First-principles data

## bare Ni(111) slab, Cl atom (in Cl4Mo; bonded to Mo, and to 2 Ni of the surface; one of 2 alike) of the adsorbed product of the step MoCl5 → MoCl4* + Cl*, θ = 1.20 nm⁻²
PBEsol ΔSCF on r2SCAN+rVV10 geometries results
remark: not checked against measurements; the product may have lower forms
BE(Cl 2p3/2) + Φ(adsorbate-free surface) − BE(Cl 2p3/2, Cl bonded to H in HCl gas): -3.47 eV

## β-Si3N4(0001) with 6.0 OH and 6.0 NH per nm², Cl atom (bonded to B; one of 2 alike) of intact adsorbed BCl3, coverage 0.67 per nm²
HSE06 ΔSCF on r2SCAN+rVV10 geometries results
remark: not checked against measurements; the surface is metastable, as it has a lower form; a bond of the surface opens
Cl 2p3/2 XPS chemical shift referenced to the Cl atom bonded to B in the free BCl3 molecule: -2.77 eV

## clean anatase-TiO2(101) slab, Cl atom (bonded to Ta; 2.4 Å above the adsorbate-free surface's top heavy atom; one of 2 alike) of intact adsorbed TaCl5, θ = 0.86 nm⁻²
HSE06 ΔSCF on r2SCAN+rVV10 geometries results
remark: not checked against measurements
Cl 2p3/2 binding energy shift with respect to the mean Cl bonded to Ta in the free TaCl5 molecule (5 atoms): -1.71 eV

## bare, unpassivated (10-10) GaN, Cl atom (bonded to Si, and to Ga of the surface) of intact adsorbed SiMe3Cl, θ = 1.01 nm⁻²
r2SCAN ΔSCF on r2SCAN+rVV10 geometries results
remark: not checked against measurements; at best metastable, as a reacted form is lower
Cl 2p3/2 binding energy minus that of Cl bonded to Si in gaseous SiMe3Cl: 0.09 eV
initial-state part of the Cl 2p3/2 shift (relative to Cl bonded to Si in gaseous SiMe3Cl): 1.80 eV
final-state (screening) part of the Cl 2p3/2 shift (relative to Cl bonded to Si in gaseous SiMe3Cl): -1.71 eV

## Ge(100)-(2×1), with one OH and one H on each dimer, and every OH on the same side of the row, Cl atom (in Cl2HSi; bonded to Si; one of 2 alike) of reacted SiH2Cl2 (split into Cl2H2OSi (with OH from the slab, with no bond to the surface) and H (on Ge)), coverage 0.78 per nm²
HSE06 ΔSCF on r2SCAN+rVV10 geometries results
remark: not checked against measurements; other products may be lower
Cl 2p3/2 XPS chemical shift referenced to the Cl atom bonded to Si in the free SiH2Cl2 molecule: -1.50 eV

## bare Pd(111), Cl atom (bonded to 3 Pd of the surface; one of 2 alike) of reacted Cl2 (split into 2 × Cl (on Pd)), coverage 0.95 per nm²
PBEsol ΔSCF on r2SCAN+rVV10 geometries results
remark: not checked against measurements; other products may be lower
Cl 2p3/2 XPS BE shift (ref. Cl bonded to Cl in Cl2 gas, adsorbate-free surface WF added): -4.35 eV

## bare, unpassivated (110) In0.5Ga0.5As, Cl atom (bonded to Cl) of intact adsorbed Cl2, θ = 0.69 nm⁻²
HSE06 ΔSCF on r2SCAN+rVV10 geometries results
remark: not checked against measurements; the alloy is an ordered stand-in; at best metastable, as a reacted form is lower; less sure, as electrons probably drifted into a level that the hole pulls down
chemical shift ΔE_b of the chlorine 2p3/2 binding energy relative to chlorine bonded to chlorine in Cl2 vapour: -6.63 eV

## clean NiSi(010) surface (indexed in Pnma with b as the shortest axis), Cl atom (bonded to In, and to Ni of the surface) of intact adsorbed InCl3, θ = 0.89 nm⁻²
PBEsol ΔSCF on r2SCAN+rVV10 geometries results
remark: not checked against measurements; the thin slab distorts; the surface is metastable, as it has a lower form; partly dissociated, with a bond stretched by over 18%; at best metastable, as a reacted form is lower
BE(Cl 2p3/2) + Φ(adsorbate-free surface) − BE(Cl 2p3/2, Cl bonded to In in InCl3 gas): -2.94 eV

## bare InP(110), Cl atom (in Cl2HSi; bonded to Si; one of 2 alike) of reacted SiHCl3 (split into Cl2HSi (on P) and Cl (on In)), coverage 0.68 per nm²
PBEsol ΔSCF on r2SCAN+rVV10 geometries results
remark: not checked against measurements; other products may be lower
Cl 2p3/2 XPS chemical shift referenced to the Cl atom bonded to Si in the free SiHCl3 molecule: -1.65 eV

## pristine surface of amorphous Al2O3, Cl atom (in BCl2; bonded to B, and to Al of the surface) of reacted BCl3 (split into BCl2 (on Al and O) and Cl (on Al)), θ = 0.90 nm⁻²
r2SCAN ΔSCF on r2SCAN+rVV10 geometries results
remark: not checked against measurements; one small patch, and a learned potential made the glass; other products may be lower
Cl 2p3/2 XPS chemical shift referenced to the Cl atom bonded to B in the free BCl3 molecule: -1.04 eV
Cl 2p3/2 binding-energy shift excluding final-state relaxation, relative to Cl bound to B in gaseous BCl3: 0.13 eV
final-state component ΔE_final of the Cl 2p3/2 shift from Cl bonded to B in BCl3 gas: -1.17 eV

## structurally distorted (100)-oriented cubic TaN with a bare surface, Cl atom (bonded to Ti, and to Ta of the surface; one of 4 alike) of intact adsorbed TiCl4, θ = 0.65 nm⁻²
r2SCAN ΔSCF on r2SCAN+rVV10 geometries results
remark: not checked against measurements; the thin slab distorts; the surface is metastable, as it has a lower form; the slab is probably too thin, so it may be 0.4 eV off
BE(Cl 2p3/2) + Φ(adsorbate-free surface) − BE(Cl 2p3/2, Cl bonded to Ti in TiCl4 gas): -3.31 eV
Cl 2p3/2 BE shift, initial-state part (adsorbate-free surface WF added, reference: Cl bonded to Ti in gas-phase TiCl4): -1.28 eV
Cl 2p3/2 BE shift due to final-state effects, referenced to Cl bound to Ti in TiCl4 vapor (WF of the adsorbate-free surface added to the BE): -2.03 eV

## gaseous tin dichloride (SnCl2), Cl atom (bonded to Sn; one of 2 alike), isolated molecule
all-electron r2SCAN ΔSCF on r2SCAN+rVV10 geometries results
Cl 2p3/2 XPS chemical shift referenced to the Cl atom bonded to H in the free HCl molecule: -2.19 eV

## bare TiSi2 (001) substrate (C54 phase), Cl atom (in Cl3W; bonded to W, and to Ti of the surface; one of 2 alike) of reacted WCl6 (split into Cl3W (on Si and Ti) and 3 × Cl (on Ti)), θ = 0.64 nm⁻²
r2SCAN ΔSCF on r2SCAN+rVV10 geometries results
remark: not checked against measurements; the thin slab distorts; the surface is metastable, as it has a lower form; other products may be lower
BE(Cl 2p3/2) + Φ(adsorbate-free surface) − BE(Cl 2p3/2, Cl bonded to W in WCl6 gas): -2.85 eV
Cl 2p3/2 BE shift, initial-state part (adsorbate-free surface WF added, reference: Cl bonded to W in gas-phase WCl6): -0.90 eV
Cl 2p3/2 BE shift due to final-state effects, referenced to Cl bound to W in WCl6 vapor (WF of the adsorbate-free surface added to the BE): -1.95 eV

## bare Ir(111) slab, Cl atom (bonded to W, and to Ir of the surface; Cl-W 2.55 Å, Cl-surface Ir 2.40 Å; one of 2 alike) of intact adsorbed WCl5, θ = 0.98 nm⁻²
RPBE ΔSCF on r2SCAN+rVV10 geometries results
remark: not checked against measurements
BE(Cl 2p3/2) + Φ(adsorbate-free surface) − BE(Cl 2p3/2, Cl bonded to H in HCl gas): -3.79 eV

## clean m-HfO2(-111), Cl atom (in Cl3Zr; bonded to Zr) of the adsorbed product of the step ZrCl4 → ZrCl3* + Cl*, θ = 0.76 nm⁻²
HSE06 ΔSCF on r2SCAN+rVV10 geometries results
remark: not checked against measurements; the product may have lower forms
Cl 2p3/2 XPS chemical shift referenced to the Cl atom bonded to Zr in the free ZrCl4 molecule: -2.06 eV

## bare W(110) slab, Cl atom (in Cl2Ti; bonded to Ti, and to W of the surface; one of 2 alike) of the adsorbed product of the step TiCl3* → TiCl2* + Cl* (earlier: TiCl4 dissociates at its bond to Cl), θ = 0.88 nm⁻²
r2SCAN ΔSCF on r2SCAN+rVV10 geometries results
remark: not checked against measurements; the product may have lower forms
BE(Cl 2p3/2) + Φ(adsorbate-free surface) − BE(Cl 2p3/2, Cl bonded to Ti in TiCl4 gas): -2.21 eV
Cl 2p3/2 BE shift, initial-state part (adsorbate-free surface WF added, reference: Cl bonded to Ti in gas-phase TiCl4): 0.12 eV
Cl 2p3/2 BE shift due to final-state effects, referenced to Cl bound to Ti in TiCl4 vapor (WF of the adsorbate-free surface added to the BE): -2.33 eV

## bare Al(111) slab, Cl atom (in AlCl2; bonded to Al, and to Al of the surface) of the adsorbed product of the step AlCl3 → AlCl2* + Cl*, θ = 0.91 nm⁻²
r2SCAN ΔSCF on r2SCAN+rVV10 geometries results
remark: not checked against measurements; the product may have lower forms
BE(Cl 2p3/2) + Φ(adsorbate-free surface) − BE(Cl 2p3/2, Cl bonded to Al in AlCl3 gas): -3.22 eV
Cl 2p3/2 BE shift, initial-state part (adsorbate-free surface WF added, reference: Cl bonded to Al in gas-phase AlCl3): -0.33 eV
Cl 2p3/2 BE shift due to final-state effects, referenced to Cl bound to Al in AlCl3 vapor (WF of the adsorbate-free surface added to the BE): -2.89 eV

## zb-ZnS(110) with one H2S per outermost Zn, 1/3 dissociated into SH + H, Cl atom (bonded to Zn of the surface; accepting 2 H bonds from S) of reacted HCl (split into Cl (on Zn) and H (on S)), θ = 0.82 nm⁻²
r2SCAN ΔSCF on r2SCAN+rVV10 geometries results
remark: not checked against measurements; the surface is metastable, as it has a lower form; other products may be lower
Cl 2p3/2 XPS chemical shift referenced to the Cl atom bonded to H in the free HCl molecule: -4.54 eV
Cl 2p3/2 binding-energy shift excluding final-state relaxation, relative to Cl bound to H in gaseous HCl: -1.49 eV
final-state component ΔE_final of the Cl 2p3/2 shift from Cl bonded to H in HCl gas: -3.05 eV

## fluorinated wurtzite ZnO(10-10), with 11.9 F per nm², Cl atom (bonded to Hf; Cl-Hf 2.33 Å) of intact adsorbed HfCl4, coverage 0.75 per nm²
r2SCAN ΔSCF on r2SCAN+rVV10 geometries results
remark: not checked against measurements; the surface is metastable, as it has a lower form; at best metastable, as a reacted form is lower; a bond of the surface opens
Cl 2p3/2 XPS chemical shift referenced to the Cl atom bonded to Hf in the free HfCl4 molecule: -1.16 eV
Cl 2p3/2 binding-energy shift excluding final-state relaxation, relative to Cl bound to Hf in gaseous HfCl4: -0.05 eV
final-state component ΔE_final of the Cl 2p3/2 shift from Cl bonded to Hf in HfCl4 gas: -1.11 eV

## α-cristobalite SiO2(101) surface with 4.9 single silanol groups per nm², Cl atom (in Cl3HOTa; bonded to Ta; Cl-Ta 2.26 Å) of the adsorbed product of the step O-TaCl4* + H2O → O-TaCl3(OH)* + HCl (earlier: TaCl5 binds at O-H and loses Cl as HCl), θ = 0.61 nm⁻²
HSE06 ΔSCF on r2SCAN+rVV10 geometries results
remark: not checked against measurements; the product may have lower forms
Cl 2p3/2 binding energy shift with respect to the mean Cl bonded to Ta in the free TaCl5 molecule (5 atoms): -0.44 eV

## hydroxylated bixbyite Y2O3(111), with 3.1 bridging OH per nm², Cl atom (bonded to 3 Y of the surface) of reacted HfCl4 (split into Cl3Hf (on O and Y) and Cl (on Y)), coverage 0.52 per nm²
HSE06 ΔSCF on r2SCAN+rVV10 geometries results
remark: not checked against measurements; other products may be lower
Cl 2p3/2 XPS chemical shift referenced to the Cl atom bonded to Hf in the free HfCl4 molecule: -4.17 eV

## AlN(0001) with a 3:4 ratio of adsorbed F to top-layer Al, Cl atom (bonded to Al, and to Al of the surface; Cl-Al 2.39 Å, Cl-surface Al 2.24 Å) of intact adsorbed AlCl3, θ = 1.00 nm⁻²
HSE06 ΔSCF on r2SCAN+rVV10 geometries results
remark: not checked against measurements; the slab has an unscreened polarization field; partly dissociated, with a bond stretched by over 18%; at best metastable, as a reacted form is lower; a bond of the surface opens
Cl 2p3/2 XPS chemical shift referenced to the Cl atom bonded to Al in the free AlCl3 molecule: -0.72 eV

## pristine bixbyite-type In2O3(111), Cl atom (bonded to 2 In of the surface) of reacted SiCl4 (split into Cl3Si (on O) and Cl (on In)), θ = 0.56 nm⁻²
PBEsol ΔSCF on r2SCAN+rVV10 geometries results
remark: not checked against measurements; other products may be lower
Cl 2p3/2 XPS chemical shift referenced to the Cl atom bonded to Si in the free SiCl4 molecule: -3.31 eV

## bare Rh(111) slab, Cl atom (bonded to 3 Rh of the surface; one of 2 alike) of reacted WOCl4 (split into Cl2OW (on Rh) and 2 × Cl (on Rh)), θ = 1.01 nm⁻²
r2SCAN ΔSCF on r2SCAN+rVV10 geometries results
remark: not checked against measurements; other products may be lower
BE(Cl 2p3/2) + Φ(adsorbate-free surface) − BE(Cl 2p3/2, Cl bonded to W in WOCl4 gas): -2.31 eV
Cl 2p3/2 BE shift, initial-state part (adsorbate-free surface WF added, reference: Cl bonded to W in gas-phase WOCl4): 0.56 eV
Cl 2p3/2 BE shift due to final-state effects, referenced to Cl bound to W in WOCl4 vapor (WF of the adsorbate-free surface added to the BE): -2.87 eV